We ran DFT (r2SCAN) on NbTmO$_{4}$ [#15] and found that its formation energy per atom is -3.51 eV atom⁻¹.
When MoV$_{3}$Rb$_{2}$F$_{12}$ [#166] is calculated with r2SCAN+U, the formation energy per atom is -3.05 eV atom⁻¹.
When MnAgH$_{2}$Cl$_{8}$ [#12] is calculated with r2SCAN+U+rVV10, the formation energy per atom is -0.70 eV atom⁻¹.
When Ru$_{2}$NbSc [#123] is calculated with DFT (r2SCAN), the formation energy per atom is -0.59 eV atom⁻¹.
When ScAc$_{2}$Rb$_{3}$S$_{6}$ [#12] is calculated with r2SCAN+rVV10, the formation energy per atom is -2.09 eV atom⁻¹.
When C20H32Cl9In3P4 [P1] is calculated with r2SCAN+rVV10, the formation energy per atom is -0.35 eV atom⁻¹.
We ran r2SCAN+rVV10 on AgK$_{2}$SbBr$_{6}$ [#14] and found that its formation energy per atom is -1.17 eV atom⁻¹.
When Sn2PuCsBr8 [P-1] is calculated with r2SCAN+rVV10, the formation energy per atom is -1.35 eV atom⁻¹.
We ran DFT (r2SCAN) on IrFe$_{3}$Zr$_{2}$ [#166] and found that its formation energy per atom is -0.43 eV atom⁻¹.
We ran r2SCAN+rVV10 on C$_{11}$H$_{9}$N$_{3}$O$_{2}$ [#4] and found that its formation energy per atom is -0.15 eV atom⁻¹.
When SnCrZnS$_{4}$ [#74] is calculated with DFT (r2SCAN), the formation energy per atom is -0.75 eV atom⁻¹.
We ran DFT (r2SCAN) on Rh$_{5}$TaZr$_{6}$ [#71] and found that its formation energy per atom is -0.65 eV atom⁻¹.